Computed values

PBEsol ΔSCF on r²SCAN+rVV10 geometries predicts that a surface Ti atom (bonded to 8 Si, and to I of the adsorbate; 0.1 Å above the adsorbate-free surface's top heavy atom; one of 2 alike) beside reacted SiH2I2 (split into SiH2 (on Si and Ti) and 2 × I (on Ti)) on clean C54-TiSi2(001) slab (adsorbed at an areal density of 0.64/nm²) (remark: its lab check passed, but had no case like this; the thin slab distorts; the surface is metastable, as it has a lower form; other products may be lower) has a Ti 2p3/2 relative binding energy (substrate line set to zero) of 0.65 eV.
PBEsol ΔSCF on r²SCAN+rVV10 geometries gives a surface Ti atom (bonded to 5 N, and to O of the adsorbate; 0.1 Å above the adsorbate-free surface's top heavy atom) beside intact adsorbed NO on bare TiN(100) (coverage 0.86 per nm²) (remark: its lab check passed, but had no case like this) a Ti 2p3/2 relative binding energy (substrate line set to zero) of 0.42 eV.